Simulation summary

When an O atom (bonded to 2 In and 2 Zn at 1.96 to 2.33 Å) in amorphous InGaZnO4 (cooled at 3 K/ps) (defect-free, quenched sample 3) is calculated with HSE06 on r2SCAN geometries (remark: such values missed their lab check; a learned potential made the glass; the sign means little, as η is near 1), the NQCC C_Q for ¹⁷O is -2.40 MHz.